First-principles data

C15H8BrCl2FO (space group Pc)
functional: r2SCAN+rVV10
CBM effective mass: 8.10 m0

C₂Er₇I₁₂N (space group P1̄)
functional: r2SCAN+rVV10
CBM effective mass: 1.70 m0

Br₂O₂ScV (space group Pmm2)
functional: r2SCAN+U+rVV10
CBM effective mass: 3.70 m0

lithium osmium oxide Li₅OsO₆ (space group C2/m)
functional: r²SCAN
CBM effective mass: 3.50 m0

kalsilite (AlKO₄Si) (space group P6₃)
functional: r²SCAN
CBM effective mass: 0.51 m0

AgBF₄I (space group C2/m)
functional: r2SCAN+rVV10
CBM effective mass: 0.36 m0

C₉H₁₄ClNO₄S₂ (space group P1̄)
functional: r2SCAN+rVV10
CBM effective mass: 3.80 m0

F₅KORb₂Ti (space group I4mm)
functional: r²SCAN
CBM effective mass: 21.00 m0

B1 FK
functional: r²SCAN
CBM effective mass: 0.55 m0

potassium thallium chromium iodide K₂TlCrI₆ (space group R3̄)
functional: r2SCAN+U+rVV10
CBM effective mass: 3.40 m0

scandium molybdenum oxide Sc₆MoO₁₂ (space group R3̄)
functional: r²SCAN
CBM effective mass: 7.00 m0

manganese scandium hafnium sulfide MnSc₂HfS₆ (space group R3)
functional: r²SCAN
CBM effective mass: 2.00 m0

magnesium manganese oxide Mg₂Mn₃O₈ (space group Pmn2₁)
functional: r2SCAN+U
CBM effective mass: 2.10 m0

Li4ZrF8 (space group Pnma)
functional: r²SCAN
CBM effective mass: 7.40 m0

Na₂O₆TeZn₂ (space group C2/m)
functional: r²SCAN
CBM effective mass: 0.41 m0

sodium rhenium oxide Na₃ReO₅ (space group P3₁21)
functional: r²SCAN
CBM effective mass: 9.70 m0